DFT results

Q: What does HSE06 + transition-state theory with a kT/h prefactor give for V_O defect in the interface region of SiO2 on Si(110) (0.1 Å into the Si from interface 1, total charge 0, reaction: Si-Si + H2 → Si-H + H-Si) (remark: one path at one site in one model; not checked against measurements)?
A: The log10 kf (kf in s⁻¹, ZPE-corrected) at 125 °C is -15.5, the log10 kf (kf in s⁻¹, ZPE-corrected) at 400 °C is -3.6, the log10(k_rev/s⁻¹) with zero-point energy correction at 125 °C is -17.6 and the log10(k_rev/s⁻¹) with zero-point energy correction at 400 °C is -4.9.

Q: What does HSE06 + transition-state theory with a kT/h prefactor give for a silicon dangling bond back-bonded to three nitrogen atoms near the interface of Si3N4 on polar Al0.25Ga0.75N faces (1.0 Å into the amorphous Si3N4 from interface 2, the N face, (000-1), of Al0.25Ga0.75N against Si3N4, total charge 0, reaction: Si-H + H2O → Si-OH + H2) (remark: one path at one site in one model; not checked against measurements)?
A: The log10 kf (kf in s⁻¹, ZPE-corrected) at 125 °C is -7.4, the log10 kf (kf in s⁻¹, ZPE-corrected) at 400 °C is 1.2, the log10(k_rev/s⁻¹) with zero-point energy correction at 125 °C is -4.9 and the log10(k_rev/s⁻¹) with zero-point energy correction at 400 °C is 2.6.

Q: What does HSE06 + transition-state theory with a kT/h prefactor give for an O vacancy near the SiO2/4H-SiC interface on the polar basal-plane faces (3.5 Å into the amorphous SiO2 from interface 1, the Si face, (0001), of 4H-SiC against SiO2, total charge +1, reaction: Si-H-Si → Si-Si + H on a nearby anion) (remark: one path at one site in one model; not checked against measurements)?
A: The log10 kf (kf in s⁻¹, ZPE-corrected) at 125 °C is -18.6 and the log10 kf (kf in s⁻¹, ZPE-corrected) at 400 °C is -5.5.

Task: estimate the r2SCAN + transition-state theory with a kT/h prefactor result for an O vacancy near the interface of SiO2 on Si0.75Ge0.25(001) strained to Si (5.7 Å into the amorphous SiO2 from interface 1, total charge 0, reaction: Si-Si + HF → Si-F + H-Si) (remark: one path at one site in one model; the reactants have a lower arrangement; not checked against measurements).
Answer: log10 kf (kf in s⁻¹, ZPE-corrected) at 125 °C -0.4 and log10 kf (kf in s⁻¹, ZPE-corrected) at 400 °C 5.2

Q: What does RPBE + transition-state theory with a kT/h prefactor give for a regular Si–O bond in the interfacial region of Si4O5N2 on Si(001) (1.4 Å into the amorphous Si4O5N2 from interface 1, total charge 0, reaction: among the atoms of Si-O + HF, a step that breaks F-H and forms Si-F and O-H) (remark: one path at one site in one model; a more direct path may be much lower; not checked against measurements)?
A: The log10 kf (kf in s⁻¹, ZPE-corrected) at 125 °C is -10.9, the log10 kf (kf in s⁻¹, ZPE-corrected) at 400 °C is -1.0, the log10(k_rev/s⁻¹) with zero-point energy correction at 125 °C is 2.2 and the log10(k_rev/s⁻¹) with zero-point energy correction at 400 °C is 6.8.

Task: estimate the r2SCAN + transition-state theory with a kT/h prefactor result for a Ga dangling bond (backed by two As and one O) near the interface of Al2O3 on cation-terminated In0.5Ga0.5As(001) (0.5 Å into the In0.5Ga0.5As from interface 2, the lower cation-terminated (001) face of In0.5Ga0.5As against Al2O3, total charge -1, reaction: Ga-H → bare Ga + H in a nearby bond) (remark: one path at one site in one model; the bonds that change differ from those named; not checked against measurements).
Answer: log10 kf (kf in s⁻¹, ZPE-corrected) at 125 °C -2.1, log10 kf (kf in s⁻¹, ZPE-corrected) at 400 °C 4.2, log10(k_rev/s⁻¹) with zero-point energy correction at 125 °C 8.7 and log10(k_rev/s⁻¹) with zero-point energy correction at 400 °C 10.6

Q: What does HISS + transition-state theory with a kT/h prefactor give for an O dangling bond (backed by one Al) near the interface of amorphous Al2O3 on monolayer WSe2 (1.1 Å into the amorphous Al2O3 from interface 2, total charge 0, reaction: O-H + H′2 → O-H′ + HH′) (remark: one path at one site in one model; not checked against measurements)?
A: The log10 kf (kf in s⁻¹, ZPE-corrected) at 125 °C is -11.1, the log10 kf (kf in s⁻¹, ZPE-corrected) at 400 °C is -1.1, the log10(k_rev/s⁻¹) with zero-point energy correction at 125 °C is -11.1 and the log10(k_rev/s⁻¹) with zero-point energy correction at 400 °C is -1.1.

Q: What does HISS + transition-state theory with a kT/h prefactor give for a twofold-coordinated N with a dangling bond (bonded to two Si) near the Si3N4/Si(001) interface (0.0 Å into the Si from interface 2, total charge -1, reaction: N-H + H in a bond of the channel → bare N + H2) (remark: one path at one site in one model; the bonds that change differ from those named; not checked against measurements)?
A: The log10 kf (kf in s⁻¹, ZPE-corrected) at 125 °C is -2.8 and the log10 kf (kf in s⁻¹, ZPE-corrected) at 400 °C is 3.9.

Q: What does HISS + transition-state theory with a kT/h prefactor give for a regular Al-O bond near the interface of amorphous Al2O3 on SnO(001) (0.4 Å into the amorphous Al2O3 from interface 1, total charge 0, reaction: Al-O + H2 → Al-H + H-O) (remark: one path at one site in one model; an end point may not be fully relaxed; may include a change elsewhere in the stack; not checked against measurements)?
A: The log10 kf (kf in s⁻¹, ZPE-corrected) at 125 °C is 8.7 and the log10 kf (kf in s⁻¹, ZPE-corrected) at 400 °C is 10.7.

Q: What does HISS + transition-state theory with a kT/h prefactor give for a Ge dangling bond (backed by three Ge) near the interface of GeO2 on Ge(001) (0.9 Å into the Ge from interface 1, total charge 0, reaction: Ge-F + H2O → Ge-OH + HF) (remark: one path at one site in one model; an end point may not be fully relaxed; HSE06 and r2SCAN have different tops; not checked against measurements)?
A: The log10 kf (kf in s⁻¹, ZPE-corrected) at 125 °C is 4.2, the log10 kf (kf in s⁻¹, ZPE-corrected) at 400 °C is 8.0, the log10(k_rev/s⁻¹) with zero-point energy correction at 125 °C is 5.2 and the log10(k_rev/s⁻¹) with zero-point energy correction at 400 °C is 8.6.